compound & symmetry & functional & structural energy difference relative to the P6̄2m form [meV/atom] \\
\hline
BaI₂ & P3̄m1, No. 164 & PET-MAD-S 1.6+D3(BJ) (machine-learned potential) & 105.7 \\
NaS & F4̄3m, No. 216 & SevenNet-l3i5 (machine-learned potential) & 640.1 \\